Ba2Sn0.111Zr0.889O4 in I4/mmm, random alloy / HSE06 / energy gap to the conduction band edge at the zone-boundary point k = (0, 0, 1): 4.85 eV
calcium tantalum oxynitride in Pmc21, (110) slab, O (out of Ca2ON) termination above Ta, ON, Ca2N (out of Ca2ON) and O / r²SCAN / tensile surface stress τ averaged over in-plane directions: -0.4 N/m
Mg2S2SeZn in Cmc21, sulfur vacancy, growth conditions giving the lowest defect formation energy / r2SCAN with HSE06 band edges / formation energy with the Fermi level at midgap: 2.32 eV
geikielite (magnesium titanium trioxide) in R-3, promethium dopant on a magnesium site, growth conditions giving the lowest defect formation energy / r2SCAN with HSE06 band edges (remark: further charges may be stable) / formation energy in the +1 charge state with the Fermi level at the valence band maximum: -2.87 eV / formation energy in the 0 charge state with the Fermi level at the valence band maximum: 1.34 eV
monoclinic gallia, nitrogen dopant on an oxygen site neighboring a zirconium dopant on a gallium site / HSE06 (remark: N_O–Zr_Ga(+5) may not be converged; the host may rearrange around N_O–Zr_Ga(+5)) / complex binding energy (positive = bound) for Fermi level at the host's own trapped hole's level: -2.37 eV
C9H11Cu2N15 in P-1, (011) slab, N (out of HN) termination above H, H, HN, H (out of HN) and C2H / r2SCAN+rVV10 / sphere-integrated magnetic moment of the topmost copper atoms: 0.58 Bohr magnetons
intermetallic Ca2PdZn2 in Immm, (011) slab, Ca termination above Zn / r²SCAN / surface energy per unit area: 0.80 J/m²
moskvinite KNa2O15Si6Y, antisite sodium on the potassium sublattice, growth conditions giving the lowest defect formation energy / r2SCAN with HSE06 band edges / formation energy in the +1 charge state with the Fermi level at the valence band maximum: -1.23 eV / formation energy in the 0 charge state with the Fermi level at the valence band maximum: 0.05 eV
rocksalt strontium monoxide in Fm-3m, interstitial hydrogen atom, growth conditions giving the lowest defect formation energy / r2SCAN with HSE06 band edges / formation energy with the Fermi level at midgap: 1.16 eV
aluminium nitride, oxygen dopant on a nitrogen site neighboring a scandium dopant on an aluminum site / HSE06 / complex binding energy (positive = bound) for Fermi level at the valence band maximum: 0.34 eV / complex binding energy (positive = bound) for Fermi level in the middle of the gap: 0.34 eV / complex binding energy (positive = bound) for Fermi level at the conduction band minimum: 0.66 eV / complex binding energy (positive = bound) for neutral pair from neutral constituents: 0.84 eV
TeOF2 in P21 / r²SCAN / calculated minimum direct band gap with spin-orbit coupling: 4.74 eV
intermetallic BaAg3Al2 in Cmcm, (001) slab, half a layer of Al termination above BaAg3 / r²SCAN / surface energy per unit area: 0.97 J/m²
AuRuF6 in R-3, (11-20) surface, ending in F over F, F and AuRu, from the bulk band edges / HSE06 / ionization potential (IP): 8.58 eV
HKO8P2Zr in P2/c, fluorine dopant on an oxygen site, 4g (0.25, 0.29, 0.21), in the defect's most favourable growth limit / r2SCAN with HSE06 band edges / formation energy with the Fermi level at midgap: 0.51 eV
Ba2O9P2Te in P-1, antimony dopant on a tellurium site, growth conditions giving the lowest defect formation energy / r2SCAN with HSE06 band edges / formation energy in the +1 charge state with the Fermi level at the valence band maximum: -0.78 eV / formation energy in the 0 charge state with the Fermi level at the valence band maximum: 0.74 eV / formation energy in the -1 charge state with the Fermi level at the valence band maximum: 2.75 eV
zirconium cobalt boride ZrCo3B2 in P6/mmm, (10-10) slab, B termination above 2 Co and, on the other side, ZrCo termination above B / r²SCAN / mean surface excess energy per unit area: 2.69 J/m² / directionally averaged mean tensile surface stress f: 1.9 N/m
TlAlGeS3 in P21/m, Ge vacancy / HSE06 / trap level Et − Ev (0/-): 0.01 eV / trap depth Ec − Et (0/-): 1.10 eV / trap level Et − Ev (-/2-): 0.05 eV / trap depth Ec − Et (-/2-): 1.06 eV
sarabauite CaO10S6Sb10, (10-1) slab, Sb termination above S, from the bulk band edges / r²SCAN / ionization potential (IP): 5.14 eV
alpha-strontium metagermanate, (10-1) slab, O termination above Sr, from the bulk band edges / HSE06 / electron affinity (EA): 2.82 eV
ε-indium sulphide, zinc dopant on an indium site, growth conditions giving the lowest defect formation energy / r2SCAN with HSE06 band edges / formation energy in the +3 charge state with the Fermi level at the valence band maximum: -0.41 eV / formation energy in the +2 charge state with the Fermi level at the valence band maximum: 0.64 eV / formation energy in the +1 charge state with the Fermi level at the valence band maximum: 1.52 eV / formation energy in the -1 charge state with the Fermi level at the valence band maximum: 2.29 eV
orthorhombic PtSi in Pnma, dilute P solute / r²SCAN (remark: it replaces Si; with a chemical potential of -0.44 eV for the replaced atom) / solution energy relative to the elemental solute: 0.68 eV
zinc aluminum sulfide in Fd-3m, zinc vacancy / r2SCAN with HSE06 band edges / number of singly occupied orbitals in the +2 charge state: 0.00 / number of singly occupied orbitals in the -1 charge state: 1 / number of singly occupied orbitals in the -2 charge state: 0.00
Nb3VS6 in P6322, (10-11) surface, ending in Nb over S, S, Nb, S and V / r²SCAN / E_vac − EF: 3.86 eV
BiSbTe3 in P2/m, tellurium self-interstitial / DD-RSH-CAM / trap level Et − Ev (4+/0): 0.05 eV / trap depth Ec − Et (4+/0): 0.45 eV